Simulation summary

We ran PET-OMat-S (machine-learned potential) on SrLuFe2O5 (P4/mmm) and found that its frequency of the lowest Γ-point optical mode (negative values denote imaginary frequencies) is -34.68 cm^-1.

We ran PBEsol on NbRuCoAl (Pmmm, #47) and found that its frequency of the lowest Γ-point optical mode (negative values denote imaginary frequencies) is 152.2 cm^-1.

When Sc4CGa2 (I4/mmm, #139) is calculated with SevenNet-0 (machine-learned potential), the frequency of the lowest Γ-point optical mode (negative values denote imaginary frequencies) is 79.68 cm^-1.

When In2Ga2NSb3 (R-3m) is calculated with PBEsol, the frequency of the lowest Γ-point optical mode (negative values denote imaginary frequencies) is 39.34 cm^-1.

When Ba5Mg6 (P-6m2) is calculated with PET-OMat-S (machine-learned potential), the frequency of the lowest Γ-point optical mode (negative values denote imaginary frequencies) is 23.71 cm^-1.

When NiAlAsSe (R3m, #160) is calculated with PET-OMat-S (machine-learned potential), the frequency of the lowest Γ-point optical mode (negative values denote imaginary frequencies) is 59.14 cm^-1.

We ran PBEsol on ThBi (P63/mmc, #194) and found that its frequency of the lowest Γ-point optical mode (negative values denote imaginary frequencies) is 80.41 cm^-1.

When In2Al4N3P3 (Cm) is calculated with MACE-MPA-0 (machine-learned potential), the frequency of the lowest Γ-point optical mode (negative values denote imaginary frequencies) is 53.94 cm^-1.